HSE predicts that a N-on-O antisite defect next to an O-on-N antisite defect in Si2N2O (space group Cmc2_1) (minimum-energy configuration at every charge state) (remark: not checked against measurements) has a relaxation volume in charge state 0 of -0.5 Å³, a slope of the defect formation energy versus biaxial strain in the (001) plane (tensile positive) for charge state 0 of -42 meV/% and a strain derivative of the defect formation energy under uniaxial tension along [100], charge state 0 of -63 meV/%.

r²SCAN gives Ir migration by the vacancy mechanism in IrSi (space group Pnma) (self-diffusion, axes b < a < c) a ground-state relaxation volume of -3.9 Å³ and a transition-state relaxation volume of 1.5 Å³.

HSE gives substitutional F on the C site next to substitutional Mg on the Si site in 4H-SiC (space group P6_3mc) (minimum-energy configuration at every charge state) (remark: not checked against measurements) a relaxation volume for q = -1, EF at the VBM of 10.3 Å³, a defect relaxation volume in charge state -1 at EF = E_CBM of 9.9 Å³, a sensitivity of the defect formation energy to biaxial tensile strain in the (001) plane, charge state -1, electron chemical potential at the VBM of -65 meV/%, a strain derivative of the defect formation energy for uniaxial stress along [100] (tensile strain positive), charge state -1, EF at the VBM, minimum over defect orientations of -62 meV/% and an upper limit over orientations of the formation energy vs. tensile strain slope, uniaxial stress along [100], charge -1, Fermi energy at the valence band edge of 48 meV/%.

RPBE predicts that a substitutional Pt dopant in bcc Fe (space group Im-3m) (remark: this method missed its lab check) has a relaxation volume of 9.5 Å³, a biaxial strain coefficient of the formation energy, (110) plane, tensile strain positive of -117 meV/% and a strain derivative of the defect formation energy under uniaxial tension along [100] of -31 meV/%.

HSE gives Se on O's site in wurtzite ZnO (space group P63mc) (in its lowest form at each charge) (remark: not checked against measurements) a relaxation volume for q = +2, EF at the VBM of 22.4 Å³, a defect relaxation volume in charge state +2 at EF = E_CBM of 27.6 Å³, a sensitivity of the defect formation energy to biaxial tensile strain in the (001) plane, charge state +2, electron chemical potential at the VBM of -284 meV/%, a strain derivative of the defect formation energy for uniaxial stress along [100] (tensile strain positive), charge state +2, EF at the VBM, minimum over defect orientations of -93 meV/% and an upper limit over orientations of the formation energy vs. tensile strain slope, uniaxial stress along [100], charge +2, Fermi energy at the valence band edge of -74 meV/%.

GGA-PBEsol predicts that a Co interstitial in m-ZrO2 (in the energetically most favorable arrangement on its migration route) (remark: a rival form or path lies close; not checked against measurements) has a relaxation volume for q = +2, EF at the VBM of 4.8 Å³ and a defect relaxation volume in charge state +2 at EF = E_CBM of 6.8 Å³.

HSE gives a sulfur–zinc divacancy in zinc-blende ZnS (minimum-energy configuration at every charge state) (remark: not checked against measurements) a relaxation volume for q = -2, EF at the VBM of -28.5 Å³, a defect relaxation volume in charge state -2 at EF = E_CBM of -48.8 Å³, a sensitivity of the defect formation energy to biaxial tensile strain in the (001) plane, charge state -2, electron chemical potential at the VBM of 110 meV/%, a strain derivative of the defect formation energy for uniaxial stress along [110] (tensile strain positive), charge state -2, EF at the VBM, minimum over defect orientations of 34 meV/% and an upper limit over orientations of the formation energy vs. tensile strain slope, uniaxial stress along [110], charge -2, Fermi energy at the valence band edge of 78 meV/%.

r²SCAN gives substitutional F on the O site next to substitutional Ge on the Al site in α-Al2O3 (space group R-3c) (minimum-energy configuration at every charge state) (remark: not checked against measurements) a relaxation volume in charge state 0 of 11.6 Å³, a slope of the defect formation energy versus biaxial strain in the (001) plane (tensile positive) for charge state 0 of -352 meV/%, a rate of change of the formation energy with uniaxial-stress tensile strain along [100], q = 0, lowest value over orientations of -144 meV/% and a maximum ∂E_form/∂ε over orientations, uniaxial tension along [100] with lateral relaxation, charge state 0 of -112 meV/%.

r²SCAN predicts that a substitutional Be dopant next to a substitutional Sn dopant in C (space group Fd-3m) (minimum-energy configuration at every charge state) has a relaxation volume for q = +1, EF at the VBM of 15.8 Å³, a defect relaxation volume in charge state +1 at EF = E_CBM of 16.6 Å³, a (dE_f/dε_∥)_min over orientations, (001) biaxial strain, tension positive, q = +1, EF = E_VBM of -822 meV/%, a biaxial strain coefficient of the defect formation energy ((001) plane, tensile positive), highest value over all orientations, charge state +1, Fermi energy at the valence-band edge of -779 meV/%, a strain derivative of the defect formation energy for uniaxial stress along [110] (tensile strain positive), charge state +1, EF at the VBM, minimum over defect orientations of -540 meV/% and an upper limit over orientations of the formation energy vs. tensile strain slope, uniaxial stress along [110], charge +1, Fermi energy at the valence band edge of -271 meV/%.

HSE predicts that Cd on Ga's site next to Zn on Ga's site in wurtzite GaN (space group P63mc) (in its lowest form at each charge) (remark: not checked against measurements) has a relaxation volume for q = -1, EF at the VBM of 10.3 Å³, a defect relaxation volume in charge state -1 at EF = E_CBM of 4.2 Å³, a sensitivity of the defect formation energy to biaxial tensile strain in the (001) plane, charge state -1, electron chemical potential at the VBM of -136 meV/%, a strain derivative of the defect formation energy for uniaxial stress along [100] (tensile strain positive), charge state -1, EF at the VBM, minimum over defect orientations of -74 meV/% and an upper limit over orientations of the formation energy vs. tensile strain slope, uniaxial stress along [100], charge -1, Fermi energy at the valence band edge of -5 meV/%.

HSE predicts that substitutional Nb on the Sn site next to a Sn vacancy in rutile SnO2 (space group P4_2/mnm) (in the energetically most favorable arrangement on its migration route) (remark: not checked against measurements) has a relaxation volume for q = -3, EF at the VBM of 8.1 Å³ and a defect relaxation volume in charge state -3 at EF = E_CBM of -18.3 Å³.

DD-r2SCAN gives substitutional Te on the As site next to a Ga vacancy in CuAu-type GaInAs2 (ordered alloy, ground-state structure in each charge state) (remark: not checked against measurements) a relaxation volume for q = -2, EF at the VBM of -3.2 Å³, a defect relaxation volume in charge state -2 at EF = E_CBM of -35.1 Å³, a sensitivity of the defect formation energy to biaxial tensile strain in the (001) plane, charge state -2, electron chemical potential at the VBM of 54 meV/%, a min. dE_f/dε over orientations (uniaxial stress ∥ [100], tetragonal cell, tensile ε > 0, q = -2, EF = E_VBM) of 26 meV/% and a strain coefficient of the formation energy (tension positive) for uniaxial loading along [100] of the tetragonal cell with free lateral relaxation, most positive over orientations, charge -2, Fermi level at EV of 28 meV/%.

DD-r2SCAN predicts that substitutional Ni on the Ga site in zinc-blende GaP (space group F-43m) (minimum-energy configuration at every charge state) (remark: not checked against measurements) has a relaxation volume for q = -2, EF at the VBM of -6.2 Å³, a defect relaxation volume in charge state -2 at EF = E_CBM of -0.5 Å³, a sensitivity of the defect formation energy to biaxial tensile strain in the (001) plane, charge state -2, electron chemical potential at the VBM of 41 meV/%, a strain derivative of the defect formation energy for uniaxial stress along [110] (tensile strain positive), charge state -2, EF at the VBM, minimum over defect orientations of 7 meV/% and an upper limit over orientations of the formation energy vs. tensile strain slope, uniaxial stress along [110], charge -2, Fermi energy at the valence band edge of 33 meV/%.

DD-r2SCAN predicts that Si on As's site next to interstitial H in zinc-blende GaAs (space group F-43m) (in its lowest form at each charge) has a relaxation volume in charge state 0 of 9.0 Å³, a slope of the defect formation energy versus biaxial strain in the (001) plane (tensile positive) for charge state 0 of -48 meV/%, a rate of change of the formation energy with uniaxial-stress tensile strain along [110], q = 0, lowest value over orientations of -34 meV/% and a maximum ∂E_form/∂ε over orientations, uniaxial tension along [110] with lateral relaxation, charge state 0 of -13 meV/%.

HSE predicts that substitutional P on the Te site next to a H interstitial in sphalerite ZnTe (minimum-energy configuration at every charge state) (remark: not checked against measurements) has a relaxation volume in charge state 0 of -3.5 Å³, a slope of the defect formation energy versus biaxial strain in the (001) plane (tensile positive) for charge state 0 of 10 meV/%, a rate of change of the formation energy with uniaxial-stress tensile strain along [110], q = 0, lowest value over orientations of -5 meV/% and a maximum ∂E_form/∂ε over orientations, uniaxial tension along [110] with lateral relaxation, charge state 0 of 15 meV/%.

r²SCAN predicts that substitutional La on the Hf site next to substitutional W on the Hf site in m-HfO2 (minimum-energy configuration at every charge state) (remark: not checked against measurements) has a relaxation volume for q = -1, EF at the VBM of 13.1 Å³ and a defect relaxation volume in charge state -1 at EF = E_CBM of 12.2 Å³.

DD-r2SCAN predicts that substitutional B on the Be site next to substitutional Li on the Be site in wurtzite BeO (minimum-energy configuration at every charge state) (remark: the pair may not be bound; not checked against measurements) has a relaxation volume for q = -2, EF at the VBM of 11.0 Å³, a defect relaxation volume in charge state -2 at EF = E_CBM of -5.3 Å³, a sensitivity of the defect formation energy to biaxial tensile strain in the (001) plane, charge state -2, electron chemical potential at the VBM of -415 meV/%, a strain derivative of the defect formation energy for uniaxial stress along [100] (tensile strain positive), charge state -2, EF at the VBM, minimum over defect orientations of -193 meV/% and an upper limit over orientations of the formation energy vs. tensile strain slope, uniaxial stress along [100], charge -2, Fermi energy at the valence band edge of -92 meV/%.

HSE predicts that substitutional Sc on the Hf site next to substitutional Sr on the Hf site in ZrHfO4 (space group Pc) (ordered alloy, ground-state structure in each charge state) (remark: the pair may not be bound; not checked against measurements) has a relaxation volume for q = -3, EF at the VBM of 16.4 Å³, a defect relaxation volume in charge state -3 at EF = E_CBM of 11.2 Å³, a sensitivity of the defect formation energy to biaxial tensile strain in the (001) plane, charge state -3, electron chemical potential at the VBM of -264 meV/% and a strain sensitivity of the charged-state formation energy at the VBM, q = -3, uniaxial tensile stress along [100], signed per unit tensile strain of -10 meV/%.

r²SCAN predicts that substitutional Mg on the In site next to substitutional Sn on the In site in bixbyite In2O3 (space group Ia-3) (minimum-energy configuration at every charge state) (remark: not checked against measurements) has a relaxation volume in charge state 0 of -6.7 Å³, a lower bound over defect orientations of the formation energy change per unit tensile biaxial strain in the (001) plane, defect charge 0 of 71 meV/%, a largest (most positive or least negative) strain derivative of the formation energy among defect orientations, (001) biaxial tension, q = 0 of 71 meV/%, a rate of change of the formation energy with uniaxial-stress tensile strain along [110], q = 0, lowest value over orientations of 10 meV/% and a maximum ∂E_form/∂ε over orientations, uniaxial tension along [110] with lateral relaxation, charge state 0 of 38 meV/%.

r²SCAN predicts that N on O's site next to Y on Zr's site in ZrSiO4 (space group I41/amd) (in its lowest form at each charge) (remark: the pair may not be bound; not checked against measurements) has a relaxation volume for q = -1, EF at the VBM of 11.0 Å³ and a defect relaxation volume in charge state -1 at EF = E_CBM of 6.6 Å³.

r²SCAN predicts that a substitutional Au dopant next to a vanadium interstitial in diamond cubic Si (space group Fd-3m) (minimum-energy configuration at every charge state) (remark: the spin is unsure) has a relaxation volume in charge state 0 of 8.7 Å³, a lower bound over defect orientations of the formation energy change per unit tensile biaxial strain in the (001) plane, defect charge 0 of -67 meV/%, a largest (most positive or least negative) strain derivative of the formation energy among defect orientations, (001) biaxial tension, q = 0 of -67 meV/%, a rate of change of the formation energy with uniaxial-stress tensile strain along [110], q = 0, lowest value over orientations of -41 meV/% and a maximum ∂E_form/∂ε over orientations, uniaxial tension along [110] with lateral relaxation, charge state 0 of -22 meV/%.